Task: estimate the r2SCAN+U result for CrWO4 (Pc).
Answer: mean Bader charge (Cr) 1.91 e, mean Bader charge (W) 2.91 e and mean Bader charge (O) -1.20 e

Task: estimate the r2SCAN meta-GGA result for GaZn₂SiAs₄ (I4̄2m, #121).
Answer: mean Bader charge (Zn) 0.55 e, mean Bader charge (Ga) 0.74 e, mean Bader charge (Si) 1.30 e and mean Bader charge (As) -0.79 e

Task: estimate the r2SCAN meta-GGA result for Ta4Co2C (Fd-3m).
Answer: mean Bader charge (Ta) 1.00 e, mean Bader charge (Co) -0.94 e and mean Bader charge (C) -2.10 e

Q: What does r2SCAN meta-GGA give for the Zr-Rh-Ga compound ZrRh₆Ga₅ (Cmmm, #65)?
A: The mean Bader charge (Zr) is 1.71 e, the mean Bader charge (Rh) is -0.75 e and the mean Bader charge (Ga) is 0.56 e.

Task: estimate the r2SCAN meta-GGA result for the Sr-Mg-Ni compound SrMgNi (Immm, #71).
Answer: mean Bader charge (Sr) 1.19 e, mean Bader charge (Mg) 0.77 e and mean Bader charge (Ni) -1.96 e

Task: estimate the r2SCAN meta-GGA result for lanthanum copper manganese selenide (LaCuMnSe₃) (P2₁/m, #11).
Answer: mean Bader charge (La) 1.81 e, mean Bader charge (Cu) 0.30 e, mean Bader charge (Mn) 1.20 e and mean Bader charge (Se) -1.10 e

Q: What does r2SCAN meta-GGA give for the Ba-La-Mg compound BaLa₂Mg₉ (R3̄m, #166)?
A: The mean Bader charge (Ba) is 1.03 e, the mean Bader charge (La) is 0.82 e and the mean Bader charge (Mg) is -0.30 e.

Q: What does r2SCAN+rVV10 give for Sr₃GeCl₂ (Immm, #71)?
A: The mean Bader charge (Sr) is 1.42 e, the mean Bader charge (Ge) is -2.39 e and the mean Bader charge (Cl) is -0.94 e.

Task: estimate the r2SCAN meta-GGA result for strontium lanthanum tantalum nitride (Sr₂LaTaN₄) (Pmn2₁, #31).
Answer: mean Bader charge (Sr) 1.47 e, mean Bader charge (La) 1.86 e, mean Bader charge (Ta) 2.37 e and mean Bader charge (N) -1.79 e

Task: estimate the r2SCAN+rVV10 result for CsBaAcCl6 (P-31c).
Answer: mean Bader charge (Cs) 0.89 e, mean Bader charge (Ba) 1.62 e, mean Bader charge (Ac) 2.26 e and mean Bader charge (Cl) -0.80 e

Q: What does r2SCAN meta-GGA give for Ca5YMg4 (Pmmm)?
A: The mean Bader charge (Ca) is 1.17 e, the mean Bader charge (Y) is -0.90 e and the mean Bader charge (Mg) is -1.24 e.

Q: What does r2SCAN meta-GGA give for the Ca-La-Pd compound CaLa₂Pd₂ (P4/mbm, #127)?
A: The mean Bader charge (La) is 1.20 e and the mean Bader charge (Pd) is -1.65 e.

Q: What does r2SCAN+rVV10 give for potassium cerium protactinium sulfide (K₄Ce₃PaS₈) (R3̄m, #166)?
A: The mean Bader charge (K) is 0.80 e, the mean Bader charge (Ce) is 1.82 e, the mean Bader charge (Pa) is 2.15 e and the mean Bader charge (S) is -1.35 e.

Q: What does r2SCAN+rVV10 give for C₁₂H₁₈Cl₃NO₂Si₂Ti (P1̄, #2)?
A: The mean Bader charge (N) is -1.99 e, the mean Bader charge (H) is 0.06 e, the mean Bader charge (Ti) is 2.04 e, the mean Bader charge (Si) is 3.00 e, the mean Bader charge (C) is -0.26 e and the mean Bader charge (O) is -1.14 e.

Q: What does r2SCAN meta-GGA give for the Sc-Hf-Ga compound Sc₂HfGa₉ (P4/mmm, #123)?
A: The mean Bader charge (Sc) is 1.40 e, the mean Bader charge (Hf) is 1.31 e and the mean Bader charge (Ga) is -0.46 e.

Task: estimate the r2SCAN meta-GGA result for the La-In-Ga compound La₄In₃Ga (Pmm2, #25).
Answer: mean Bader charge (La) 1.32 e, mean Bader charge (In) -1.30 e and mean Bader charge (Ga) -1.35 e

Q: What does r2SCAN meta-GGA give for the Sr-Mg-Zn compound SrMgZn (P2₁/c, #14)?
A: The mean Bader charge (Sr) is 1.25 e, the mean Bader charge (Mg) is 0.65 e and the mean Bader charge (Zn) is -1.90 e.

Task: estimate the r2SCAN meta-GGA result for strontium copper antimonide (SrCu₆Sb₂) (P4/mmm, #123).
Answer: mean Bader charge (Sr) 1.43 e, mean Bader charge (Cu) -0.01 e and mean Bader charge (Sb) -0.68 e

Task: estimate the r2SCAN+rVV10 result for the Ba-Sr-Pd compound BaSr₃Pd₂ (C2/m, #12).
Answer: mean Bader charge (Ba) 0.89 e, mean Bader charge (Sr) 0.76 e and mean Bader charge (Pd) -1.59 e

Task: estimate the r2SCAN meta-GGA result for CaMgIn (Pnma).
Answer: mean Bader charge (Ca) 1.34 e, mean Bader charge (Mg) 1.23 e and mean Bader charge (In) -2.57 e

Task: estimate the r2SCAN+rVV10 result for mercury indium bromide (HgIn₄Br₄) (C2/m, #12).
Answer: mean Bader charge (Hg) -0.10 e, mean Bader charge (In) 0.71 e and mean Bader charge (Br) -0.68 e

Task: estimate the r2SCAN meta-GGA result for Bi2Cu4S5 (R-3m).
Answer: mean Bader charge (Bi) 0.97 e, mean Bader charge (Cu) 0.59 e and mean Bader charge (S) -0.86 e

Task: estimate the r2SCAN meta-GGA result for zirconium indium antimonide (ZrIn₂Sb) (P4mm, #99).
Answer: mean Bader charge (Zr) 1.26 e, mean Bader charge (In) -0.15 e and mean Bader charge (Sb) -0.96 e

Task: estimate the r2SCAN meta-GGA result for the Ca-Pt-Ga compound CaPt₂Ga₅ (Immm, #71).
Answer: mean Bader charge (Ca) 1.45 e, mean Bader charge (Pt) -1.50 e and mean Bader charge (Ga) 0.31 e

Q: What does r2SCAN+U give for calcium indium molybdenum oxide (Ca₂InMoO₆) (P2₁/c, #14)?
A: The mean Bader charge (Ca) is 1.60 e, the mean Bader charge (In) is 1.96 e, the mean Bader charge (Mo) is 2.66 e and the mean Bader charge (O) is -1.31 e.

Q: What does r2SCAN+rVV10 give for Ba2FeS3 (Pnma)?
A: The mean Bader charge (Ba) is 1.46 e, the mean Bader charge (Fe) is 0.95 e and the mean Bader charge (S) is -1.29 e.

Q: What does r2SCAN meta-GGA give for calcium nickel arsenide (CaNi₂As₂) (I4/mmm, #139)?
A: The mean Bader charge (Ca) is 1.41 e, the mean Bader charge (Ni) is -0.05 e and the mean Bader charge (As) is -0.65 e.

Task: estimate the r2SCAN+rVV10 result for rubidium lithium protactinium telluride (Rb₂LiPaTe₄) (P2/m, #10).
Answer: mean Bader charge (Rb) 0.77 e, mean Bader charge (Li) 0.91 e, mean Bader charge (Pa) 1.93 e and mean Bader charge (Te) -1.10 e

Q: What does r2SCAN+rVV10 give for manganese protactinium sulfide (MnPa₂S₆) (Pnnm, #58)?
A: The mean Bader charge (Mn) is 1.30 e, the mean Bader charge (Pa) is 2.37 e and the mean Bader charge (S) is -1.01 e.

Q: What does r2SCAN+rVV10 give for the Ca-Ga-Bi compound Ca₃GaBi₃ (Pnma, #62)?
A: The mean Bader charge (Ca) is 1.39 e, the mean Bader charge (Ga) is 0.04 e and the mean Bader charge (Bi) is -1.40 e.

Task: estimate the r2SCAN meta-GGA result for Y₂O₂Te (I4/mmm, #139).
Answer: mean Bader charge (Y) 2.13 e, mean Bader charge (O) -1.43 e and mean Bader charge (Te) -1.40 e

Task: estimate the r2SCAN+U result for zinc manganese oxide (Zn₂Mn₉O₁₃) (P1̄, #2).
Answer: mean Bader charge (Zn) 1.29 e, mean Bader charge (Mn) 1.62 e and mean Bader charge (O) -1.32 e